Within DFT (r2SCAN), the neutral Si_i defect in calcium indium silicide (Ca5InSi2) (Fmmm) (calculated in a cell of 32 atoms) is found to have an electronic density of states near the Fermi level (within about 0.4 eV) of 0.506 states/eV per atom.
Within vdW-DF, the Se_S defect in ordered Cs1.5Rb0.5S (P-4m2) (sublattice concentration 1/16) (remark: doubtful: it includes the strain energy of another functional's geometry) is found to have a substitution energy of 0.02 eV.
Within PET-MAD-S 1.6 (machine-learned potential), the S_Se defect (site 5 of 8) in tantalum tin platinum selenide (TaSn2PtSe8) (P3m1) (sublattice concentration 1/32) (remark: doubtful: it includes the strain energy of another functional's geometry) is found to have a substitution energy of -0.01 eV.
Within DFT-LDA, RuInI6 (C2) is found to have a largest single-site spin moment (m_max) of 0.590 μ_B.
Within SCAN, the Pb_In defect (12-fold site) in Rh-In compound Rh5In6 (Immm) (16.7% Pb doping) is found to have an electronic density of states near the Fermi level (within about 0.4 eV) of 0.446 states/eV per atom.
A (010) film of copper phosphide (CuP4) (approx. thickness 7 Å, Sb instead of the outermost P) was studied in BEEF-vdW, where its electronic density of states near the Fermi level (within about 0.2 eV) equals 0.413 states/eV per atom.
The Pb_In defect in Sc-Pd-In compound Sc3Pd2In3 (P-62m) (sublattice concentration 1/9) was studied in hybrid DFT (HSE06), where its electronic density of states near the Fermi level (within about 0.4 eV) equals 0.457 states/eV per atom.
A neutral Ba vacancy (14-fold site) in Ba3In3Ga2 (P63/mmc) (32-atom cell, from the pure elements) was studied in hybrid DFT (HSE06) (remark: doubtful: it includes the strain energy of another functional's geometry), where its defect formation enthalpy ΔHf equals 2.20 eV.